| crystal | space group | functional | result |
|---|---|---|---|
| YGa3 | Pm-3m | DFT-r2SCAN | density 6.46 g/cm³; energy above competing phases 52 meV/atom; states at Fermi level 0.43 per eV per atom |
| Hf9Re4B | P63/mmc | DFT-r2SCAN | volume 18.7 Å³/atom |
| NaNb<sub>9</sub>C<sub>6</sub>Se<sub>6</sub> | P-31m, #162 | DFT-r2SCAN | density 6.41 g/cm³; energy above competing phases 45 meV/atom; cohesive energy 6.27 eV/atom; states at Fermi level 0.37 per eV per atom |
| barium nickel platinum oxide (Ba<sub>2</sub>NiPtO<sub>6</sub>) | P2<sub>1</sub>/m, #11 | r2SCAN+U | bulk modulus 82 GPa |
| D03 Cu<sub>3</sub>Al | - | DFT-r2SCAN | volume 12.1 Å³/atom |
| magnesium beryllium selenide (MgBeSe<sub>2</sub>) | I-42d, #122 | DFT-r2SCAN | formation energy -1.16 eV/atom |
| Ca2GaSbO6 | P21/c | an optimally tuned hybrid with spin-orbit coupling | calculated band gap 5.23 eV |
| nickel platinum boride (Ni<sub>3</sub>Pt<sub>7</sub>B) | Cmcm, #63 | DFT-r2SCAN | density 17.17 g/cm³; energy above competing phases 64 meV/atom; cohesive energy 5.55 eV/atom; states at Fermi level 0.54 per eV per atom |